First-principles data

1. cubic F6K3Sc: GGA-PBEsol volume per atom 18 Å³/atom
2. In2Se4SnZn (space group I-42m, no. 121): MS-PBEl volume per atom 28 Å³/atom
3. Al3Ni3RuTi (space group Amm2, no. 38), -1.6% [100] uniaxial strain: r²SCAN volume per atom 12 Å³/atom
4. S2Se2TiW (space group P-6m2, no. 187): r2SCAN+D3(BJ) volume per atom 20 Å³/atom
5. BaCaGaO6Ru (space group F-43m, no. 216): HSE (remark: not the ground state) volume per atom 12 Å³/atom
6. H3Se2 (space group P1), at 4 GPa: LDA volume per atom 12 Å³/atom
7. BaMnZnF6 (space group P312): r²SCAN volume per atom 16 Å³/atom
8. AgO2Sc (space group P63/mmc, no. 194): HSE volume per atom 14 Å³/atom